Calculated properties

* Ce-substituted β-Ga2O3 (C2/m, Ce on Ga sites, Ce/(Ce+Ga) = 4.17 at.%, 1.6×10²¹ cm⁻³), ordered array of neutral impurities, 6 nearest-neighbor O, pure host's r2SCAN lattice, local symmetry Cs, spin-orbit coupling neglected: HSE06 on r²SCAN geometries (remark: not checked against measurements) computed mean energy of the majority-spin Ce f level in the gap (above the valence band edge) 3.74 eV, computed bottom of the majority-spin Ce f level in the gap (above the valence band edge) 3.73 eV, computed top of the majority-spin Ce f level in the gap (above the valence band edge) 3.74 eV, filling of the majority-spin Ce f level in the gap 100 %, share on Ce of the majority-spin Ce f level in the gap 99 %
* InGaZnO4 (R3m) containing 1.4×10²¹ cm⁻³ of Ce_Ga defects (11.1% of Ga sites), ordered uncharged dopants in a crystal with separate gallium and zinc layers, r2SCAN-optimized lattice of the undoped material, spin-orbit effects ignored: HSE06 on r²SCAN geometries (remark: not checked against measurements) computed mean energy of the majority-spin Ce f level in the gap (above the valence band edge) 2.89 eV, computed bottom of the majority-spin Ce f level in the gap (above the valence band edge) 2.86 eV, computed top of the majority-spin Ce f level in the gap (above the valence band edge) 2.92 eV, filling of the majority-spin Ce f level in the gap 100 %, share on Ce of the majority-spin Ce f level in the gap 91 %